First-principles data

| Crystal | Symmetry | System | Method | Remark | Directionally averaged hole effective mass (harmonic mean) [m_e] | experiment |
|---|---|---|---|---|---|---|
| ScPb2NbO6 | Pmm2 | (010) biaxial strain, ε_∥ = -4.5%, ε_⊥ = 0 | r2SCAN | - | 0.477 | - |
| YScAlN3 | Imm2 | - | PBEsol | - | 0.392 | - |
| TiSiO4 | Cmmm | - | vdW-DF | - | 1.929 | - |
| Y2InAl2N5 | R3m | on the lattice of Sc2InAl2N5 | PBEsol | - | 0.621 | - |
| Pb4GeSeTe4 | R3m | (0001) biaxial strain, ε_∥ = +1.6%, ε_⊥ = 0 | PBE | - | 0.095 | - |
| BaPbF2I2 | R-3m | - | PBE | - | 2.583 | - |
| InGa2Al2As5 | Cm | - | PBEsol | - | 0.096 | - |
| ZnSiO3 | R32 | - | LDA | doubtful | 1.280 | - |
| 8H-SiC | - | -0.8% (0001) biaxial strain | PBE+D3 | - | 0.751 | unstrained SiC (4H, P63mc): hole mass 1 m_e (300 K) |
| HfTiO4 | P-4m2 | at 6 GPa | PBEsol | doubtful | 1.105 | - |
| CsTlAs2F12 | P-1 | -1.2% biaxial strain in the (001) plane | PBE | doubtful | 7.227 | - |
| Cd3MgS2Se2 | Cmm2 | - | r2SCAN+D3(BJ) | - | 0.427 | - |